DFT results

Al5In3N8 (Cm, monoclinic) by DFT-PBEsol -> mass density 5.030 g/cm^3, average nearest-neighbor distance ⟨dNN⟩ 1.936 Å, a-axis lattice constant 21.82 Å, cell length b 3.251 Å, unit-cell parameter c 5.690 Å, lattice angle β of the conventional cell 104.6 °
HgLi3 (Fm-3m, cubic), -0.8% biaxial strain in the (110) plane by DFT-PBEsol -> mass density 5.436 g/cm^3, average nearest-neighbor distance ⟨dNN⟩ 2.787 Å, min. Hg–1NN distance 2.789 Å, longest Hg–neighbour distance in the first coordination sphere 2.812 Å, lattice strain Δd/d0 of the (110) planes 0.553 %
HfLa2N2Se2 (P-6m2, hexagonal) by DFT-r2SCAN -> mass density 7.143 g/cm^3, average nearest-neighbor distance ⟨dNN⟩ 2.525 Å, a-axis lattice constant 3.716 Å, unit-cell parameter c 12.49 Å, average of the 4 shortest interatomic distances from the Se site 2.861 Å
In2O (Pn-3m) by DFT (LDA) (remark: doubtful) -> mass density 6.651 g/cm^3 [experimental value: In2O (phase not stated): density 6.99 g/cm³]
SnSiO4 (P2_1, monoclinic), at 7.5 GPa by DFT-PBEsol -> mass density 5.139 g/cm^3, average nearest-neighbor distance ⟨dNN⟩ 1.785 Å, longest Si–neighbour distance in the first coordination sphere 1.715 Å, volume change -22.75 %
titanium(IV) selenide (Fm-3m, cubic), at 2 GPa by DFT-PBE -> mass density 5.479 g/cm^3, average nearest-neighbor distance ⟨dNN⟩ 2.726 Å, minimum distance from Ti to any other atom 2.726 Å [experimental value: TiSe2 (hexagonal, P-3m1) at ambient pressure: density 5.26 g/cm³]
technetium(IV) oxide (Fm-3m, cubic) by DFT-PBEsol -> mass density 7.794 g/cm^3, average nearest-neighbor distance ⟨dNN⟩ 2.079 Å, a-axis lattice constant 4.802 Å, minimum distance from Tc to any other atom 2.079 Å [experimental value: TcO2 (P21/c): density 6.9 g/cm³]
WSSe (P2/m, monoclinic) by rev-vdW-DF2 -> mass density 8.474 g/cm^3, average nearest-neighbor distance ⟨dNN⟩ 2.474 Å, a-axis lattice constant 5.598 Å, cell length b 3.235 Å, unit-cell parameter c 6.387 Å, lattice angle β of the conventional cell 92.21 °